bixbyite Y2O3, Y monovacancy (VY), charge -2, spin 1/2, on the Y site with 6 O at a mean 2.28 Å, about C1 symmetry, nucleus: Y with 6 O at 2.20 to 2.37 Å, 2.29 Å from the atom with the most spin / DD-PBE0 on HSE06 geometries (remark: this charge is never the stable one; the isotropic part lacks core polarization) / A_iso(⁸⁹Y) 7.63 MHz / ⁸⁹Y uniaxial hyperfine constant (A∥ − a_iso)/2 -0.17 MHz